Computed values

When iron monoboride (FeB) [P-6m2, No. 187] (+0.75% uniaxial strain parallel to [1-100]) is calculated with HSE12s, the calculated band gap is 0.00 eV. In the lab, unstrained FeB (Pnma) shows a band gap of 0 eV (a metal, no gap).
When lithium hexafluorogermanate (Li2GeF6) [P321, No. 150] is calculated with PBEsol (remark: doubtful), the hole mass (harmonic mean over directions) is 5.646 m_e.
We ran DD-PBE0 on Hg2MgS3 [Cm, No. 8] (ordered Cm structure) and found that its calculated band gap is 1.10 eV.
When BaZnPbGa2 [Imm2] is calculated with PBEsol, the density of states within about 0.2 eV of the Fermi level is 0.311 states/eV per atom, the shear modulus (Hill average) is 24.29 GPa, the Young's modulus (Hill average) is 62.27 GPa, the Poisson's ratio (Hill average) is 0.282, the longitudinal speed of sound in a polycrystal is 3.264 km/s and the transverse speed of sound in a polycrystal is 1.800 km/s.